Computed values

Calculations on the reaction Zr* + 4 F* + THF(g) → ZrF4(THF)(g) at the added Zr atom (originally bonded to 6 F) on β-ZrF4(100) with one added ZrF4 unit (1.54 nm² cell) with r2SCAN+rVV10 (remark: not checked against measurements) yield an energy change of the overall reaction per etched atom of 0.99 eV.

With HSE06-D3(BJ)//r2SCAN+rVV10, we obtain for the etch reaction MgCl2(s) + 2 Hdmae(g) → Mg(dmae)2(g) + 2 HCl(g) (dmae = 2-dimethylaminoethoxide) of MgCl₂ in its bulk form (R-3m) (remark: only r2SCAN+rVV10 has a lab check's verdict) an energy change of the overall reaction per etched atom of 3.13 eV.

Calculations on the reaction Sc* + 3 F* + CH3SH(g) → Sc vacancy + ScF2(SCH3)(g) + HF(g) at a top Sc atom (originally bonded to 5 F) on ScF3(100) at its fivefold site (1.62 nm² cell) with ωB97M-V//r2SCAN+rVV10 (remark: r2SCAN+rVV10 missed its lab check on which materials etch; includes a rearrangement of the surface; the vacancy's form may be peculiar to r2SCAN+rVV10) yield an energy change of the overall reaction per etched atom of 6.41 eV.

With ωB97M-V//r2SCAN+rVV10, we obtain for the reaction Ni* + 2 F* + 2 SiI4(g) → Ni vacancy + NiI2(g) + 2 SiFI3(g) at a top Ni atom (originally bonded to 5 F) on NiF₂(110) surface (1.20 nm² cell) (remark: r2SCAN+rVV10 missed its lab check on which materials etch) an energy change of the overall reaction per etched atom of 3.02 eV.

Calculations on the reaction La* + 3 Cl* + SMe2(g) → La vacancy + LaCl3(SMe2)(g) at a top La atom (originally bonded to 8 Cl) on LaCl3(10-10) (1.96 nm² cell) with r2SCAN+rVV10 (remark: not checked against measurements) yield an energy change of the overall reaction per etched atom of 3.82 eV.

Calculations on the reaction Zr* + 4 F* + 3 CH3OH(g) → Zr vacancy + ZrF(OCH3)3(g) + 3 HF(g) at a top Zr atom (originally bonded to 6 F) on β-ZrF₄ (1̄11) surface (1.80 nm² cell) with RPBE//r2SCAN+rVV10 (remark: r2SCAN+rVV10 missed its lab check on which materials etch) yield an energy change of the overall reaction per etched atom of 2.02 eV.

With ωB97M-V//r2SCAN+rVV10, we obtain for the reaction Zr* + 4 F* + 3 SiBr4(g) → Zr vacancy + ZrFBr3(g) + 3 SiFBr3(g) at a top Zr atom (originally bonded to 6 F; already out on the surface, 6.4 Å from its lattice site) on F-terminated m-ZrO₂(1̄11) (18.0 F nm⁻²) (in a rebuilt form of the surface, 1.33 nm² cell) (remark: r2SCAN+rVV10 missed its lab check on which materials etch; the surface has many rebuilt forms, and lower ones may exist; the surface is metastable, as it has a lower form) an energy change of the overall reaction per etched atom of 1.57 eV.

With HSE06-D3(BJ)//r2SCAN+rVV10, we obtain for the reaction Y* + 3 F* + TMEDA(g) → Y vacancy + YF3(TMEDA)(g) (TMEDA = tetramethylethylenediamine) at a top Y atom (originally bonded to 3 O and 3 F) on fluorinated bixbyite Y₂O₃(111) with 3.1 F/nm² (1.94 nm² cell) (remark: not checked against measurements) an energy change of the overall reaction per etched atom of 6.33 eV.

Calculations on the etch reaction PbF2(s) + TMEDA(g) → PbF2(TMEDA)(g) (TMEDA = tetramethylethylenediamine) of bulk PbF2 (Fm-3m) with HSE06-D3(BJ)//r2SCAN+rVV10 (remark: only r2SCAN+rVV10 has a lab check's verdict) yield an energy change of the overall reaction per etched atom of 1.11 eV.

With ωB97M-V//r2SCAN+rVV10, we obtain for the etch reaction MgF2(s) + 2 HI(g) → MgI2(g) + 2 HF(g) of MgF₂ in its bulk form (P42/mnm) (remark: only r2SCAN+rVV10 has a lab check's verdict) an energy change of the overall reaction per etched atom of 3.63 eV.

With HSE06-D3(BJ)//r2SCAN+rVV10, we obtain for the reaction Li* + F* + en(g) → Li vacancy + LiF(en)(g) (en = ethylenediamine) at a top Li atom (originally bonded to 5 F) on LiF(100) surface (1.18 nm² cell) (remark: not checked against measurements) an energy change of the overall reaction per etched atom of 2.84 eV.

With rev-vdW-DF2//r2SCAN+rVV10, we obtain for the reaction Cu* + HCl(g) + CO(g) → Cu vacancy holding 1 H + CuCl(CO)(g) at a top Cu atom (originally bonded to 1 O) on bare Cu2O(111) (1.24 nm² cell) (remark: not checked against measurements; its electronic state is in doubt) an energy change of the overall reaction per etched atom of -0.76 eV.

With r2SCAN+rVV10, we obtain for the etch reaction CoO(s) + 2 HCl(g) + CO(g) → CoCl2(CO)(g) + H2O(g) of CoO in its bulk form (Fm-3m) (remark: another spin state is close in energy) an energy change of the overall reaction per etched atom of -0.03 eV.

Calculations on the reaction Ga* + 3 F* + 2 CH3OH(g) → Ga vacancy + GaF(OCH3)2(g) + 2 HF(g) at a top Ga atom (originally bonded to 6 F) on sixfold-coordinated site on GaF₃(011̄2) (2.01 nm² cell) with rev-vdW-DF2//r2SCAN+rVV10 (remark: r2SCAN+rVV10 missed its lab check on which materials etch) yield an energy change of the overall reaction per etched atom of 4.04 eV.

With rev-vdW-DF2//r2SCAN+rVV10, we obtain for the etch reaction PdCl2(s) + 2 Hacac(g) → Pd(acac)2(g) + 2 HCl(g) of bulk PdCl2 (Pnnm) (remark: only r2SCAN+rVV10 has a lab check's verdict) an energy change of the overall reaction per etched atom of 1.38 eV.

With RPBE//r2SCAN+rVV10, we obtain for the etch reaction AlF3(s) + 3 iPrOH(g) → Al(OiPr)3(g) + 3 HF(g) of AlF₃ in its bulk form (R-3c) (remark: only r2SCAN+rVV10 has a lab check's verdict) an energy change of the overall reaction per etched atom of 3.57 eV.